Calculated properties

| Crystal | Symmetry | Case | Method | Density of states within about 0.2 eV of the Fermi level [states/eV per atom] |
|---|---|---|---|---|
| HfNb2MoC4(010) slab | No. 12 | film 4.7 angstroms in thickness | r²SCAN+SOC | 0.544 |